First-principles data

Calculations on YScAl2O6 (R3) with rSCAN (remark: doubtful: it includes the strain energy of another functional's geometry) yield a formation enthalpy of -3.5 eV atom⁻¹.